DFT results

AgInS2 (space group I-42d), on the lattice of AgInSe2 by HSE06 → calculated band-gap energy 0.86 eV; vs experiment: unstrained AgInS2 (phase not stated): band gap 1.87 eV (approximate)
GeZnSSe (space group P-6m2), at 3 GPa by rev-vdW-DF2 → calculated band-gap energy 0.15 eV
Ti5C2N3 (space group I4/mmm), +3% uniaxial strain along [001] by LDA → calculated band-gap energy 0.00 eV
La2FeTiS6 (space group Fm-3m) by PW91 → calculated band-gap energy 0.00 eV
ordered AlTa0.5Nb0.5O4 (space group C222), at 3 GPa by HSE06@PBE → calculated band-gap energy 3.82 eV
β-NaFeO2-type ZnGeN2 by PBE0@PBE → calculated band-gap energy 3.95 eV; vs experiment: band gap 3.2 eV
ordered Ge0.5Si0.5O2 (space group C222_1) by PW91 → calculated band-gap energy 4.29 eV
Ge13Si (space group R3m), -3% biaxial strain in the (10-10) plane by PBEsol0 → calculated band-gap energy 1.12 eV